DFT results

- Si–Br cleavage reaction of SiH₃-Br with HF₂⁻ in water, 3 further explicit waters, etchant at 1 mol/L, associative path: r2SCAN-D4/SMD//B3LYP-D4 (remark: this method missed its lab check; rough, as its top isn't a saddle) Gibbs free energy barrier at 25 °C (largest rise from the reactants or any preceding minimum) 27.7 kJ mol⁻¹, log10 of the Eyring rate constant per bond (s⁻¹) at 25 °C and 1 M etchant 7.9
- Si2 adsorbed on Al/Rh-terminated RhAl(110): optB88-vdW//rev-vdW-DF2 (remark: the same calculation in rev-vdW-DF2 missed its lab check; an adsorbate's atoms are at most weakly bonded to each other) formation energy ΔE_f with respect to gaseous SiH₄ and H₂ -0.57 eV
- one Re atom on suspended graphene with a hexa-vacancy comprising one hexagonal ring: rev-vdW-DF2 on r2SCAN+rVV10 geometries (remark: the same calculation in r2SCAN+rVV10 missed its lab check; a second code binds it more weakly) adsorption energy at the most stable site, relative to the isolated atom (positive = bound) 9.14 eV
- free-standing (110) slab of monoclinic (P21/c) HfO₂ with 8 cation layers, with 3 HF taken up on each face per 38 Å² cell: one-shot HSE06 on r2SCAN+rVV10 orbitals and geometries (remark: not checked against measurements; sensitive to the arrangement of H; the k-mesh can miss a band edge) mean electron affinity χ of the two faces, referenced to the bulk conduction band minimum 3.00 eV
- C-doped Σ9 (221)[1-10] symmetric tilt grain boundary in bcc Mo, interstitial, 1.12 solute atoms per nm²: PBEsol + Landauer transport (remark: the same calculation in r2SCAN missed its lab check on pure metals' clean boundaries; may not be converged) impurity-induced excess boundary resistance (resistance × area) -0.011 fΩ m², RA product 0.835 fΩ m², mean electron reflection probability 50.8 %, Landauer G/A 0.6088 ×10¹⁵ S/m²
- alpha-quartz SiO₂, B_{Si}–Cuᵢ pair, charge -1, spin 1/2, about C2 symmetry, nucleus: Cu with 2 O at 2.07 Å and 1 Si at 2.34 Å, part of the defect and with the most spin: r2SCAN on HSE06 geometries (remark: not checked against measurements; this charge is never the stable one) e²Qq/h for ⁶³Cu -28.2 MHz
- amorphous InGaZnO_x (In/Ga/Zn molar ratio 5/1/6), In atom (bonded to 5 O; 3.27 Å from the defect) at interstitial H (charge -1; as H on metal; nearest metals In at 1.9 Å, Zn at 1.9 Å, Zn at 3.0 Å, In at 3.1 Å and In at 3.3 Å): LAK on r2SCAN geometries (remark: such values missed their lab check, which had only other elements; a learned potential made the glass; usually not the lowest form at this charge) C_Q (e²qQ/h) of ¹¹⁵In -95 MHz
- the reaction CHNC* → CH* + CN* on Rh(111): harmonic transition-state theory on RPBE//rev-vdW-DF2 log10 of the rate constant of the forward reaction in s⁻¹ at 200 °C 7.5, log10 of the rate constant of the forward reaction in s⁻¹ at 300 °C 8.5, log10 of the rate constant of the forward reaction in s⁻¹ at 400 °C 9.3, log10 of the site-normalized backward rate constant in s⁻¹ at unit coverages, 300 °C 1.3
- dissociative attachment process e + MoOBr₂ → O + MoBr₂⁻ in the gas phase: r2SCAN-D4//ωB97X-D3(BJ) (remark: not checked against measurements) thermodynamic energy threshold E_thr at 0 K 4.22 eV
- the gas-phase reaction GeMe3(dmae) → GeMe3 + dmae, dmae: 2-dimethylaminoethoxo: PBE0-D3(BJ) r(Ge-O), leaving ligand, reactant geometry 1.795 angstrom, r(Ge-N), leaving ligand, reactant geometry 3.388 angstrom, Wiberg-Mayer bond order to the leaving group (total) 0.75, compliance-based force constant of the bond that breaks 337 N/m, q_Bader(leaving ligand) in the reactant -0.67 e, electronic dissociation energy to unrelaxed fragments 402 kJ mol⁻¹
- gas-phase reaction SbH2(OMe) → SbH3 + HCHO: transition-state theory on r2SCAN-D4//PBE0-D3(BJ) (remark: not checked against measurements) log10 of the HPL rate constant k∞ in s⁻¹ at 200 °C -12.1, log10 of the HPL rate constant k∞ in s⁻¹ at 300 °C -7.7, log10 of the HPL rate constant k∞ in s⁻¹ at 400 °C -4.5
- PtBaSi₃ (space group I4mm), r2SCAN structure: PBEsol + Boltzmann transport with a constant mean free path (remark: not checked against measurements) three-axis average of the transverse orbital MR at a field-mean free path product of 100 T nm 1.3 %, three-axis average of the transverse orbital MR at a field-mean free path product of 1000 T nm 36 %, ordinary (orbital) longitudinal magnetoresistance averaged over three axes at a field–mean-free-path product of 100 T nm 0.63 %, ordinary (orbital) longitudinal magnetoresistance averaged over three axes at a field–mean-free-path product of 1000 T nm 15 %